DFT results

With hybrid DFT (HSE06), we obtain for Mo on Ga's site in β-Ga2O3 (C2/m) (in its lowest form at each charge) (remark: not checked against measurements) a relaxation volume of the defect with charge +3, electron chemical potential at the VBM of 8.3 Å³, a relaxation volume for q = +3, E_F at the CBM of 30.6 Å³, a strain derivative of the defect formation energy, dE_f/dε, for biaxial tension in the (001) plane, q = +3, E_F at the VBM of -142 meV/% and a first derivative of the defect formation energy with respect to tensile strain, [100] uniaxial stress, q = +3, Fermi level pinned at the top of the valence band of -18 meV/%.
With hybrid DFT (HSE06), we obtain for the Tc_Al defect in 2H-aluminum nitride (lowest formation energy configuration for each q) (remark: not checked against measurements) an Ω_rel at q = 0 of 4.1 Å³, a rate of change of formation energy with (001) in-plane biaxial tensile strain at charge 0 of -159 meV/% and a strain derivative of the defect formation energy under uniaxial tension along [100], charge state 0 of -56 meV/%.